Formula  Space group  Functional  E_pl of the lowest plasmon mode (best-conducting or average polarization) [eV]
NbTiB₂F₂  P3m1  r²SCAN+rVV10, for the best-conducting or the mean polarisation  11.86